- BaSi(PO4)2 (C2/m), interstitial Si: HSE06 (remark: further charges may be stable) transition level above valence band (+4/+2) 2.61 eV, transition level below conduction band (+4/+2) 4.79 eV, transition level above valence band (+2/0) 3.59 eV, transition level below conduction band (+2/0) 3.80 eV, transition level above valence band (0/-2) 5.68 eV, transition level below conduction band (0/-2) 1.72 eV